Simulation summary

formula  system  method  remark  log10 of the equilibrium site occupancy (fraction of sites) by the intact molecule at 250 °C, neglecting reactions
methylated amorphous SiO2 (a model of SiOCH), with 2.8 Si-CH3 and 1.4 OH per nm²  (2,4-dimethylpentadienyl)(ethylcyclopentadienyl)ruthenium adsorbed on a full inhibitor layer of acetic acid (bound by AcOH + OH* → C2H3O2* + H2O; 0.7 per nm²), 1.45 nm² cell, gas at 10 Pa  transition-state theory on rev-vdW-DF2//r2SCAN+rVV10  not checked against measurements; one patch of a glass that a learned potential made; the slab may have a lower form; with estimated vibrations  -9.8